Calculated properties

rev-vdW-DF2 run on WHfS₄ [P6̄m2, no. 187], +1.6% (0001) biaxial strain finished: energy relative to the unstrained cell = 7.056 meV/atom, mean in-plane stress, positive in tension = 3.647 GPa
DFT-PBEsol run on ferruccite (NaBF₄), +3.6% [010]/[001] shear strain finished: energy relative to the unstrained cell = 0.680 meV/atom, shear stress = 0.487 GPa
DFT-PBE run on ordered LiTa₀.₅Nb₀.₅O₃ [R3̄, no. 148], +2% (0001) biaxial strain (remark: doubtful: it includes the strain energy of another functional's geometry) finished: energy relative to the unstrained cell = -1.800 meV/atom
PET-MAD-S 1.6 (machine-learned potential) run on ordered Hf₀.₈Zr₀.₂S₂, 2D slab, uniaxial strain of +1% in the sheet plane, transverse to the shortest primitive vector finished: energy relative to the unstrained cell = 0.866 meV/atom, uniaxial stress, positive in tension = 0.710 N/m
PET-OMAD-S (machine-learned potential) run on BeMg3Hg3S7 [R3m], +1.5% biaxial strain in the (0001) plane, other dimensions held finished: energy relative to the unstrained cell = 3.784 meV/atom, mean in-plane stress, positive in tension = 1.750 GPa
DFT-PBEsol run on InGaAl2P4 [R3m], +1.5% biaxial strain in the (10-10) plane, other dimensions held finished: energy relative to the unstrained cell = 5.560 meV/atom, mean in-plane stress, positive in tension = 2.739 GPa
MACE-MPA-0 (machine-learned potential) run on HfZr3O8 [C222], +2.25% biaxial strain in the (001) plane, other dimensions held finished: energy relative to the unstrained cell = 15.02 meV/atom, mean in-plane stress, positive in tension = 6.970 GPa
MACE-MPA-0 (machine-learned potential) run on ordered Ba₀.₅Sr₀.₅Zr₀.₅Ti₀.₅O₃ [Pmm2, no. 25], +1.5% axial strain in the [001] direction finished: energy relative to the unstrained cell = 1.096 meV/atom, uniaxial stress, positive in tension = 1.562 GPa
DFT-PBE run on ordered NaCl₀.₅Br₀.₅ [R3̄m, no. 166], +1% (101̄0) biaxial strain finished: energy relative to the unstrained cell = 0.341 meV/atom, mean in-plane stress, positive in tension = 0.396 GPa
MEAM (force field) run on Fe₃Co₂Ni₇ [P4̄m2, no. 115], -1.2% (001) biaxial strain finished: energy relative to the unstrained cell = 2.910 meV/atom, mean in-plane stress, positive in tension = -3.527 GPa
PET-OMat-S (machine-learned potential) run on Ta₅NbN₆ [Imm2, no. 44], +0.8% (001) biaxial strain finished: energy relative to the unstrained cell = 2.728 meV/atom, mean in-plane stress, positive in tension = 4.669 GPa
MACE-MPA-0 (machine-learned potential) run on Hf3ZrO8 [I-42m], +2% uniaxial strain along [001] finished: energy relative to the unstrained cell = 3.394 meV/atom, uniaxial stress, positive in tension = 4.603 GPa
DFT (LDA) run on ZrNiSn half-Heusler, -2% (001) biaxial strain finished: energy relative to the unstrained cell = 14.79 meV/atom, mean in-plane stress, positive in tension = -6.775 GPa
PET-OMAD-S (machine-learned potential) run on ScInAl₂As₄ [P3m1, no. 156], -1.5% (0001) biaxial strain finished: energy relative to the unstrained cell = 3.759 meV/atom, mean in-plane stress, positive in tension = -1.622 GPa
DFT-PBEsol run on rock-salt LaAs [Fm-3m], +1.5% uniaxial strain along [110], other dimensions held finished: energy relative to the unstrained cell = 2.351 meV/atom, uniaxial stress, positive in tension = 1.793 GPa
GFN1-xTB (tight binding) run on Co3NiSi8 [C2/m], +1% biaxial strain in the (001) plane, other dimensions held finished: energy relative to the unstrained cell = 2.738 meV/atom, mean in-plane stress, positive in tension = 2.961 GPa
PET-OMat-S (machine-learned potential) run on AuInO₂ [P6₃/mmc, no. 194], +2.4% axial strain in the [112̄0] direction finished: energy relative to the unstrained cell = 2.860 meV/atom, uniaxial stress, positive in tension = 2.473 GPa
Vashishta (force field) run on 3C-SiC [F4̄3m, no. 216], +0.75% axial strain in the [110] direction finished: energy relative to the unstrained cell = 0.599 meV/atom, uniaxial stress, positive in tension = 2.463 GPa
non-SCC DFTB (tight binding) run on β-quartz SiO₂, -0.8% (0001) biaxial strain finished: energy relative to the unstrained cell = 0.720 meV/atom, mean in-plane stress, positive in tension = -1.102 GPa
PET-MAD-S 1.6 (machine-learned potential) run on Ta₅NbC₃ [Cm, no. 8], -1% (100) biaxial strain finished: energy relative to the unstrained cell = 4.329 meV/atom, mean in-plane stress, positive in tension = -4.963 GPa
EAM (force field) run on Fe₃Co₂Ni [P3̄m1, no. 164], +2.25% (0001) biaxial strain finished: energy relative to the unstrained cell = 12.69 meV/atom, mean in-plane stress, positive in tension = 7.609 GPa
AM05 run on ordered Cd₀.₅Hg₀.₅S₀.₅Te₀.₅ [P3m1, no. 156], uniaxial strain ∥ [0001]: +2.4%, transverse dimensions constant finished: energy relative to the unstrained cell = 4.473 meV/atom, uniaxial stress, positive in tension = 2.021 GPa
DFT-PBEsol run on ScBiO₂Te [I4mm, no. 107], -1% (110) biaxial strain finished: energy relative to the unstrained cell = 2.193 meV/atom, mean in-plane stress, positive in tension = -1.817 GPa
MACE-MPA-0+D3(BJ) (machine-learned potential) run on ordered CdSe₀.₃₇₅Te₀.₆₂₅ [Pm, no. 6], -2.4% axial strain in the [010] direction finished: energy relative to the unstrained cell = 2.054 meV/atom, uniaxial stress, positive in tension = -0.840 GPa